DFT results

1. C12H10CuN2O8 (P-1): r2SCAN+rVV10 shifted to the HSE06 gap refractive index at 589 nm for light polarized at 48° to a 1.52, RI at 589 nm (44° from the c axis) 2.06, refractive index at 589 nm for light polarized at 42° to b 2.34
2. RbBa4Sb3O (I4/mcm): r2SCAN+rVV10 shifted to the HSE06 gap n(E ⊥ c) at 589 nm 3.31, refractive index for 589 nm light polarised parallel to the c-axis 3.18
3. C12H10ClFN2O2 (P-1): r2SCAN+rVV10 shifted to the HSE06 gap refractive index at 589 nm for light polarized at 55° to a 1.62, refractive index at 589 nm for light polarized at 39° to a 1.85, RI at 589 nm (48° from the c axis) 2.03
4. Cs5Nb2S4Br9 (Immm): r2SCAN+rVV10 shifted to the HSE06 gap refractive index n along [100] at λ = 589 nm 2.01, refractive index at 589 nm for light polarized along b 2.04, refractive index for 589 nm light polarised parallel to the c-axis 2.14
5. Ce6TiSi2S14 (P3): r2SCAN shifted to the HSE06 gap n(E ⊥ c) at 589 nm 2.60, refractive index for 589 nm light polarised parallel to the c-axis 2.49
6. Li2Cd2O3 (C2/m): r2SCAN shifted to the HSE06 gap RI at 589 nm (37° from the c axis) 2.07, refractive index at 589 nm for light polarized at 12° to a 2.24, refractive index at 589 nm for light polarized along b 2.24
7. RbNb3O8 (Pmmn): r2SCAN shifted to the HSE06 gap refractive index n along [100] at λ = 589 nm 1.97, refractive index at 589 nm for light polarized along b 2.07, refractive index for 589 nm light polarised parallel to the c-axis 1.99
8. Cs3SbS4 (cesium thioantimonate(V)) (Pnma): r2SCAN+rVV10 shifted to the HSE06 gap refractive index n along [100] at λ = 589 nm 2.05, refractive index at 589 nm for light polarized along b 2.05, refractive index for 589 nm light polarised parallel to the c-axis 2.03
9. 6H-cadmium diiodide (P-3m1): r2SCAN shifted to the HSE06 gap + SOC n(E ⊥ c) at 589 nm 2.36, refractive index for 589 nm light polarised parallel to the c-axis 2.32 [experimental value: CdI2 (phase not stated): refractive index = 2.7 (at 600 nm)]
10. C6H9N15O4 (P-1): r2SCAN+rVV10 shifted to the HSE06 gap refractive index at 589 nm for light polarized at 32° to a 1.63, RI at 589 nm (48° from the c axis) 2.06, refractive index at 589 nm for light polarized at 24° to b 2.07
11. V4O5F7 (P1): r2SCAN+U shifted to the HSE06 gap refractive index at 589 nm for light polarized at 40° to b 2.00, refractive index at 589 nm for light polarized at 42° to a 2.11, RI at 589 nm (30° from the c axis) 2.23
12. C12H14BiBr5N2 (P21): r2SCAN shifted to the HSE06 gap + SOC refractive index n for 589 nm light polarised almost normal to the a–b plane 2.09, refractive index at 589 nm for light polarized along b 2.29, refractive index at 589 nm for light polarized at 4° to a 3.17
13. BaAg2Hg2O4 (P4/nbm): r2SCAN shifted to the HSE06 gap n(E ⊥ c) at 589 nm 2.58, refractive index for 589 nm light polarised parallel to the c-axis 2.35
14. Ca2Nb2O7 (C2/m): r2SCAN shifted to the HSE06 gap refractive index at 589 nm for light polarized at 3° to a 1.86, refractive index n for 589 nm light polarised almost normal to the a–b plane 1.88, refractive index at 589 nm for light polarized along b 1.91 [experimental value: Ca2Nb2O7 (phase not stated): refractive index = 2.17 (single crystal, greatest principal value)]
15. C26H24CuF2N4O8 (P-1): r2SCAN+rVV10 shifted to the HSE06 gap refractive index at 589 nm for light polarized at 11° to a 1.50, RI at 589 nm (51° from the c axis) 1.80, RI at 589 nm (43° from the c axis) 1.83
16. CaMn2F6 (P42/mnm): r2SCAN+U shifted to the HSE06 gap n(E ⊥ c) at 589 nm 1.47, refractive index for 589 nm light polarised parallel to the c-axis 1.49